Computed values

[PBEsol ΔSCF on r2SCAN+rVV10 geometries] bare monoclinic-phase HfO₂ (001) substrate, O atom (in HO2; bonded to O, and to Hf of the surface) of reacted H2O2 (split into HO2 (on Hf) and H (on O)), adsorption density 0.95 nm⁻² (remark: its lab check passed, but had no case like this; the surface is metastable, as it has a lower form; other products may be lower; less sure, as electrons probably drifted into a level that the hole pulls down): O 1s BE (vs. E_vac of the adsorbate-free surface, one-point calibration to experiment) = 538.03 eV, O 1s relative binding energy (substrate line set to zero) = 1.85 eV